Calculated properties

hafnium disilicide (HfSi2) (Cmcm, #63), self-supporting film (orientation (001), thickness 1.82 nm), number of atomic layers N = 10 / PBEsol on rescaled r2SCAN geometries / electronic density of states at the Fermi energy, N(EF) 0.259 states/(eV atom)
tungsten (W) (Im-3m, #229), randomly distributed Ni_W substitutional defects, 12.0 defects per 100 lattice sites / DFT-PBEsol / electronic density of states at the Fermi energy, N(EF) 0.69 states/(eV atom)
copper dialuminide (CuAl2) (I4/mcm, #140), randomly distributed Ti_Al substitutional defects, 4% of Al sites, equivalent to 2.9 per 100 total lattice sites / r2SCAN on PBEsol geometries / electronic density of states at the Fermi energy, N(EF) 0.33 states/(eV atom)
ruthenium aluminide (RuAl) (Pm-3m, #221), randomly distributed P_Al substitutional defects, 12% of Al sites, equivalent to 6.1 per 100 total lattice sites / LDA on PBEsol geometries / electronic density of states at the Fermi energy, N(EF) 0.70 states/(eV atom)
NiAl (Pm-3m), randomly placed Re atoms on Ni sites, 11.8 per 100 lattice sites, or 24% of the Ni sites / DFT-PBEsol / electronic density of states at the Fermi energy, N(EF) 0.47 states/(eV atom)